Crystal & Theory & E$_{f}$ [eV per atom] & expt. \\
\hline
FeSi-type osmium monosilicide & PBEsol & -0.40 & formation enthalpy = -65.2 kJ/mol (298 K) \\